DFT results

We ran DD-r²SCANH with spin-orbit coupling on Zn3Al5Re4O11N5 in R3m and found that its computed energy band gap is 3.48 eV.
When Na$_{4}$RuH$_{6}$ in P4/mnc is calculated with r2SCAN, the crystallographic density D$_{x}$ is 2.27 g/cc, the energy relative to competing phases is 15 meV atom⁻¹ and the crystal binding energy relative to isolated atoms is 2.57 eV per atom.
When Ga$_{2}$GeO$_{5}$ in Pnma is calculated with r2SCAN, the magnetic moment per atom is 0.00 μ_B/atom.
When K2PtTe2 in Immm is calculated with r2SCAN, the G is 12 GPa and the modulus of elasticity is 30 GPa.
When La$_{2}$ZnO$_{4}$ in P4$_{2}$/ncm is calculated with r2SCAN, the crystallographic density D$_{x}$ is 6.86 g/cc, the energy relative to competing phases is 56 meV atom⁻¹ and the crystal binding energy relative to isolated atoms is 5.99 eV per atom.
When CaAu5Al in I-4m2 is calculated with r2SCAN, the enthalpy of formation is -0.52 eV per atom.
When tetragonal DyAu2Al2 in P4/nmm, tetragonal is calculated with r2SCAN, the bulk elastic modulus is 115 GPa.
We ran r2SCAN on Ta$_{3}$SnB (010) in Cmcm (slab: large) and found that its ΔE_H* (r2SCAN) is 0.03 eV.
When Co2O3 in R-3c (element: O, face: (0 1 2)) is calculated with r²SCAN+U, the surface V_O formation energy is 2.02 eV.
We ran derived from HSE06, and from the study of a defect (r²SCAN, against HSE06's band edges) on an interstitial H atom in tripotassium vanadate in Pnma and found that its H⁺ formation energy at the hydrogen donor level is 2.01 eV.
We ran r2SCAN on ZrWGe4 in P6422 and found that its magnetic moment per atom is 0.00 μ_B/atom.
When Ca$_{2}$MnO$_{3}$ in P-3m1 is calculated with r2SCAN, the enthalpy of formation is -2.74 eV per atom.
When ordered W$_{0.5}$Mo$_{0.5}$O$_{3}$ (01-12) in P3m1 is calculated with r2SCAN (remark: may be polar), the surface energy σ is 0.77 J m⁻².
When Ni$_{3}$Be$_{2}$ in P4/mmm is calculated with r2SCAN, the enthalpy of formation is -0.36 eV per atom.
We ran r2SCAN on ScHfRu$_{2}$ in Fm-3m and found that its magnetic moment per atom is 0.00 μ_B/atom.
We ran r2SCAN on ScCo$_{2}$P$_{2}$ in P-3m1 and found that its average volume per atom is 13.9 Å³ per atom.